Simulation summary

formula & system & method & remark & E_seg,min (from a bulk Cu substitutional site, negative if bound) [eV] \\
\hline
solute Ta atom at the (111) pure twist boundary (Σ7 CSL) in fcc Cu & one solute per 1.16 nm² of boundary area & r²SCAN & this method missed its lab check & -0.34 \\